GaSe, two-dimensional crystal by DFT-r2SCAN -> ionization energy 6.07 eV
GeSi13 (space group Cm), (001) biaxial strain, ε = -1.5% by DFT-PBEsol -> longest distance from Ge to its first shell of neighbours 2.389 Å, strain normal to the (001) plane 1.001 %